{"formula": "Y2NiCu3Al4", "sg": "P-4m2", "xc": "r2SCAN", "ε′(633 nm)": -8.2, "imaginary permittivity ε″ at 633 nm": 8.4}
{"formula": "Ca2MgAu9Zn2", "sg": "C222", "xc": "r2SCAN", "ε′(633 nm)": -14, "imaginary permittivity ε″ at 633 nm": 20}
{"formula": "Mg8InGa5", "sg": "I-4", "xc": "r2SCAN", "ε′(633 nm)": -31, "imaginary permittivity ε″ at 633 nm": 21}
{"formula": "ScZrRu", "sg": "Cmcm", "xc": "r2SCAN", "ε′(633 nm)": 1.3, "imaginary permittivity ε″ at 633 nm": 25}